Computed values

Formula; Symmetry; Method; ε∞ (isotropic average); Direction-averaged n(0)
ordered Ba0.25Sr0.5Ca0.25O; Cmmm; PBEsol; 4.044; 2.011